With ωB97M-V//r2SCAN+rVV10, we obtain for (cyclopentadienyl)tris(dimethylamido)hafnium adsorbed on a full inhibitor layer of acetic acid (bound by AcOH + OH* → C2H3O2* + H2O; 3.4 per nm²), less one molecule per cell, on amorphous SiO2 with 4.1 OH per nm² (1.45 nm² cell) (remark: not checked against measurements; one patch of a glass that a learned potential made; the slab has a lower form) a molecular E_ads, negative for exothermic adsorption of -1.02 eV.
Calculations on MoCl5 adsorbed on bare TiN(100) (1.16 nm² cell) with optB88-vdW//r2SCAN+rVV10 (remark: not checked against measurements) yield a molecular E_ads, negative for exothermic adsorption of -5.89 eV.